First-principles data

Q: What does r2SCAN meta-GGA give for La₂NP (#166) (biaxially strained by -4.5% in the (0001) plane)?
A: The density of electronic states g(E) within roughly 0.2 eV on either side of the Fermi level is 0.161 states/eV per atom and the average vF is 3.669 10⁵ m/s.

Q: What does DFT (PBEsol) give for HfTi₂NiSi₄ (#6)?
A: The density of electronic states g(E) within roughly 0.2 eV on either side of the Fermi level is 0.545 states/eV per atom.

Task: estimate the PW91 result for ScTiO₃ (#167) (using the ScYO₃ cell parameters).
Answer: density of electronic states g(E) within roughly 0.2 eV on either side of the Fermi level 0.764 states/eV per atom, electron spin polarization in an energy window around EF 100 % and highest spin moment of any atom 0.946 Bohr magnetons

Q: What does DFT (PBEsol) give for MoRu (Amm2)?
A: The density of electronic states g(E) within roughly 0.2 eV on either side of the Fermi level is 1.106 states/eV per atom.

Q: What does r2SCAN meta-GGA give for ordered Ag₃OCl₀.₅Br₀.₅ (#123) (remark: doubtful)?
A: The density of electronic states g(E) within roughly 0.2 eV on either side of the Fermi level is 0.087 states/eV per atom.

Task: estimate the DFT (PBEsol) result for τ-MnAl.
Answer: density of electronic states g(E) within roughly 0.2 eV on either side of the Fermi level 0.545 states/eV per atom, average vF 4.640 10⁵ m/s, electron spin polarization in an energy window around EF -39.68 % and highest spin moment of any atom 2.277 Bohr magnetons
In experiments on MnAl (τ, P4/mmm), the ordered moment is 1.94 μB (for Mn).

Q: What does r2SCAN meta-GGA give for Pt6SbAs (I4mm) (remark: doubtful)?
A: The density of electronic states g(E) within roughly 0.2 eV on either side of the Fermi level is 0.312 states/eV per atom.

Q: What does DFT (PBEsol) give for ordered W₀.₈₇₅Mo₀.₁₂₅ (#12) (biaxially strained by +1.2% in the (001) plane)?
A: The density of electronic states g(E) within roughly 0.2 eV on either side of the Fermi level is 0.494 states/eV per atom, the E(ε) − E(0) is 7.823 meV per atom and the mean biaxial stress (tension positive) is 6.512 GPa.

Q: What does PW91 give for Pb₂TaSnO₆ (#123)?
A: The density of electronic states g(E) within roughly 0.2 eV on either side of the Fermi level is 0.372 states/eV per atom.

Task: estimate the WC result for Ti (Fm-3m).
Answer: density of electronic states g(E) within roughly 0.2 eV on either side of the Fermi level 1.651 states/eV per atom, average vF 3.562 10⁵ m/s and energy with respect to the hexagonal close-packed structure 55.98 meV per atom

Task: estimate the LDA (VWN)+SOC result for a sheet of In2Te2S.
Answer: density of electronic states g(E) within roughly 0.2 eV on either side of the Fermi level 0.341 states/eV per atom

Task: estimate the DFT (PBE) result for Ti₄HfCN₄ (#160) (-1% uniaxial strain parallel to [112̄0]).
Answer: density of electronic states g(E) within roughly 0.2 eV on either side of the Fermi level 0.385 states/eV per atom, E(ε) − E(0) 1.398 meV per atom and uniaxial tensile stress (negative in compression) -4.364 GPa